First-principles data

Q: What does DFT-LDA give for AlScSe2Te (space group #44)?
A: The energy relative to the composition-weighted average of Sc2Se2Te and Al2Se2Te in their Immm forms is 32.58 meV atom⁻¹.